Computed values

amorphous SiO2 with 4.1 OH per nm², reaction O-[C6H15Si]* + HfCl4 → O-HfCl3* + [C6H15Si]Cl at a full inhibitor layer of butyl(dimethylamino)dimethylsilane (bound by SiMe2(nBu)(NMe2) + H* → SiC6H15* + C2H7N; 2.1 per nm²), less one molecule per cell,, 1.45 nm² cell; r2SCAN+rVV10 (remark: not checked against measurements; one patch of a glass that a learned potential made; the slab has a lower form); transition-state energy relative to the separated reactants: 0.61 eV; activation barrier from the adsorbed state: 1.54 eV; ΔE, separated reactants → adsorbed products: -0.53 eV; reaction energy between isolated reactants and isolated products: -0.08 eV
a-Al$_{2}$O$_{3}$ slab with 7.2 surface OH per nm², reaction [C4H12NSi]* + Mo(PhEt)2 → [C4H12NSi]Mo(PhEt)* + PhEt (Mo(PhEt)2 = bis(ethylbenzene)molybdenum) at a full inhibitor layer of bis(dimethylamino)dimethylsilane (bound by SiMe2(NMe2)2 + H* → SiC4H12N* + C2H7N; 1.8 per nm²), surface cell area 1.11 nm²; rev-vdW-DF2//r2SCAN+rVV10 (remark: not checked against measurements; from a constrained structure, not a true saddle; one patch of a glass that a learned potential made; the slab has a lower form); transition-state energy relative to the separated reactants: 1.35 eV
clean (0001) facet of Ru, reaction Ru(dmbd)(CO)3 → Ru(dmbd)(CO)3* (between the inhibitors; Ru(dmbd)(CO)3 = tricarbonyl(2,3-dimethylbutadiene)ruthenium) at a full inhibitor layer of pyridine (bound by pyridine → pyridine*; 2.5 per nm²), surface cell area 1.57 nm²; rev-vdW-DF2//r2SCAN+rVV10 (remark: not checked against measurements; the inhibitors move aside, over an unknown barrier; the top may be a constrained point on the way into the layer); transition-state energy relative to the separated reactants: 1.19 eV; activation barrier from the adsorbed state: 1.80 eV
clean (110) facet of W, reaction [C4H7O]* + HfI4 → I* + [C4H7O]HfI3* at a full inhibitor layer of butanal (bound by butanal → C4H7O* + ½ H2; 4.0 per nm²), surface cell area 1.48 nm²; rev-vdW-DF2//r2SCAN+rVV10 (remark: not checked against measurements; the top may be a constrained point on the way into the layer); transition-state energy relative to the separated reactants: 0.13 eV
amorphous Si$_{3}$N$_{4}$ with 4.3×10¹⁴ cm⁻² NH$_{2}$ and 4.3×10¹⁴ cm⁻² NH, reaction [C2H3O2]* + HfI4 → I* + [C2H3O2]HfI3 at a full inhibitor layer of acetic acid (bound by AcOH + NH2* → C2H3O2* + NH3; 4.3 per nm²), surface cell area 1.16 nm²; r2SCAN+rVV10 (remark: not checked against measurements; its edge-sharing tetrahedra may be unusually reactive; one patch of a glass that a learned potential made; the slab has a lower form); transition-state energy relative to the separated reactants: 1.49 eV; activation barrier from the adsorbed state: 2.90 eV; ΔE, separated reactants → adsorbed products: 0.24 eV; reaction energy between isolated reactants and isolated products: 0.31 eV
a-HfO$_{2}$ slab with 6.7 surface OH per nm², reaction O-H* + Ru(EtCp)2 → O-Ru(EtCp)* + EtCpH (Ru(EtCp)2 = bis(ethylcyclopentadienyl)ruthenium) at a full inhibitor layer of acetylacetone (enol) (bound by Hacac + OH* → C5H7O2* + H2O; 3.3 per nm²), less one molecule per cell,, surface cell area 1.19 nm²; optB88-vdW//r2SCAN+rVV10 (remark: not checked against measurements; a higher saddle may lie on the way; from a constrained structure, not a true saddle; one patch of a glass that a learned potential made); transition-state energy relative to the separated reactants: 2.06 eV; change in transition-state energy due to the inhibitor (inhibited − uninhibited, most favorable site on each): 1.65 eV
clean (111) facet of Cu, reaction [C6H5N]H* + SiH3(NiPr2) → [C6H5N]SiH3* + HNiPr2 (SiH3(NiPr2) = (diisopropylamino)silane) at a full inhibitor layer of aniline (bound by aniline → C6H6N* + ½ H2; 5.4 per nm²), less one molecule per cell,, surface cell area 1.48 nm²; rev-vdW-DF2//r2SCAN+rVV10 (remark: not checked against measurements; a higher saddle may lie on the way; an unconfirmed saddle; other bonds change too); transition-state energy relative to the separated reactants: 1.49 eV; activation barrier from the adsorbed state: 1.86 eV